lanthanum platinum silicide (La2PtSi6) (space group Amm2, #38) / DFT (PBEsol) / volume per atom 20.0 Å^3/atom
intermetallic AuZn2 (space group I4/mmm, #139), uniaxially strained by +2.25% along [110] / DFT (PBEsol) (remark: doubtful) / strain energy 2.493 meV per atom
Si2CGe (space group P3m1, #156), uniaxially strained by -2.25% along [0001] / GFN1-xTB (tight binding) / D(E) averaged from about 0.4 eV below to about 0.4 eV above EF 0.081 states/eV per atom / strain energy 5.732 meV per atom / axial stress under uniaxial loading (tensile positive) -5.164 GPa
intermetallic LaNi4Zn (space group P-6m2, #187) / optB88-vdW / D(E) averaged from about 0.2 eV below to about 0.2 eV above EF 0.668 states/eV per atom
ordered Ge0.25Si0.75O2 (space group Immm, #71), at p = 6 GPa / DFT (PBEsol) / maximum first-shell bond length around oxygen 1.864 Å / relative volume change -2.089 %
lithium aluminum tin oxide (LiAlSn2O6) (space group Pmm2, #25) / DFT (PBEsol) (remark: doubtful: it includes the strain energy of another functional's geometry) / formation energy per atom -1.85 eV per atom
barium lead zirconium oxide (BaPbZr2O6) (space group Pmm2, #25), uniaxially strained by +1.5% along [001] / rVV10 / electron band mass 1.22 mₑ
intermetallic Co2AgAl3 (space group Cm, #8), at p = 1.5 GPa / DFT (PBE) / maximum first-shell bond length around silver 3.053 Å / relative volume change -1.123 %